First-principles data

Formula, Symmetry, System, Method, Remark, Result
Au₂YMg, P6₃/mmc, "(101̄0) surface plane, film thickness 8.0 Å", DFT-PBEsol, -, surface energy 1.50 J/m2
CoAuS₂, P6₃/mmc, -, SevenNet-l3i5 (machine-learned potential), -, elastic constant C44 24.20 GPa; Poisson's ratio (Hill average) 0.338; longitudinal speed of sound in a polycrystal 4.187 km/s; transverse speed of sound in a polycrystal 2.070 km/s; elastic Debye temperature 267.3 K
Rb2NaIrBr6, P-3m1, "(11-20) surface, 11.0 Å film", hybrid DFT (HSE06), -, ionization energy 6.27 eV
Ni₂Ta₃, I4/mmm, "neutral Ta-on-Ni antisite (Ta_Ni), supercell of 25 atoms", r2SCAN+SOC, -, density of states within about 0.4 eV of the Fermi level 0.815 states/eV per atom
LaCaN₄, C2, "neutral N vacancy (V_N) (site 1 of 2), supercell size: 24 atoms, reference: pure elements", hybrid DFT (HSE06), doubtful: it includes the strain energy of another functional's geometry, formation energy -0.52 eV
Co2NiAl3, P3m1, "(11-20) surface, 4.0 Å film", hybrid DFT (HSE06), -, density of states within about 0.2 eV of the Fermi level 0.233 states/eV per atom; spin polarisation near the Fermi level 26.25 %; largest spin moment on one atom 1.998 μB
B8 AlP, -, "Ge atom occupying a P lattice site (Ge_P), 1-in-24 replacement", optB86b-vdW, doubtful: it includes the strain energy of another functional's geometry, substitution energy 1.66 eV
La2RhNiB2N2, P-4m2, -, HISS, -, elastic constant C33 311.5 GPa; elastic constant C44 78.99 GPa; Poisson's ratio (Hill average) 0.286
SrPS4, P-1, "(110) surface, 10.8 Å film", hybrid DFT (HSE06), -, calculated band gap 3.41 eV
Al₄Co₈NbTa₃, Pm3̄m, -, MACE-MPA-0 (machine-learned potential), -, bulk modulus 232 GPa
W₄VNb₅, P4/mmm, "(101) surface plane, film thickness 12.5 Å", hybrid DFT (HSE06), doubtful: it includes the strain energy of another functional's geometry, surface energy 3.32 J/m2
Ga₄InSb₅, Imm2, -, MACE-MPA-0+D3(BJ) (machine-learned potential), -, formation energy -0.09 eV/atom
Pb8S5Se3, P2/m, "P substituting for Se (site 1 of 2), 1 in 6", hybrid DFT (HSE06), -, calculated widest gap near the Fermi level 0.547 eV; calculated gap between filled and empty levels 0.000 eV
Ir₄Ti₄Zr₅, I4/m, "(101) surface plane, film thickness 11.9 Å", DFT-PBEsol, -, work function 3.65 eV
BSi₂P, I4̄2d, "Al atom occupying a B lattice site (Al_B), 1-in-10 replacement", DFT-PBEsol, -, substitution energy 1.85 eV
Co₃Ta, P6₃/mmc, "(0001) surface plane, film thickness 4.1 Å", PBEsol+DMFT, -, largest lasting moment of a d shell in the paramagnet 0.451 μB; largest instantaneous moment of a d shell 1.497 μB; mass enhancement of the quasiparticles 1.774
ZrSeTe, -, "neutral Te vacancy (V_Te) in a sheet, supercell of 36 atoms", hybrid DFT (HSE06), -, work function 4.73 eV
Pb₆Te₃SeS₂, Pmmm, -, DFT-PBEsol, -, highest zone-centre vibration of the computed cell 197.3 cm⁻¹
Ru₃Nb₂Ca, P4/mmm, "W atom occupying a Nb lattice site (W_Nb), 1-in-8 replacement", OFR2, -, density of states within about 0.4 eV of the Fermi level 0.830 states/eV per atom
AlCo₂Ge₂, -, "film, in (0001) orientation,, thickness: approx. 9 Å, indexing: ordered cell, substitution: Sn for outermost Ge", rVV10, -, density of states within about 0.2 eV of the Fermi level 0.700 states/eV per atom
Ba2Pd4Sn3Bi, C222, "Pb substituting for Sn (5-fold site), 1 in 9", hybrid DFT (HSE06), -, density of states within about 0.4 eV of the Fermi level 0.405 states/eV per atom
In3AlO6, P-6m2, -, SevenNet-0 (machine-learned potential), -, volume 12.7 Å³/atom
Ga₅Co₄Mn, P4/mmm, "(110) surface plane, film thickness 5.9 Å", DFT-PBEsol, -, surface energy 1.79 J/m2
GaTi₄GeN₂, P6̄m2, -, PET-OMAD-S (machine-learned potential), -, elastic constant C44 120.5 GPa; Poisson's ratio (Hill average) 0.241; longitudinal speed of sound in a polycrystal 6.911 km/s; transverse speed of sound in a polycrystal 4.036 km/s; elastic Debye temperature 573.4 K